According to LAK on r2SCAN geometries, an O atom (bonded to 2 In, 1 Ga and 1 Zn; 2.84 Å from the defect) at an O vacancy (charge 0; the missing O was bonded to 2 Ga and 1 Zn; nearest metals Zn at 1.5 Å, Ga at 1.5 Å, Ga at 2.6 Å, In at 3.3 Å and In at 3.8 Å) in reduced-density amorphous InGaZnO4 (ρ = 5.24 g cm⁻³) (remark: such values missed their lab check; a learned potential made the glass; includes a lasting rearrangement of the glass) has a quadrupole coupling C_Q of ¹⁷O of -1.79 MHz.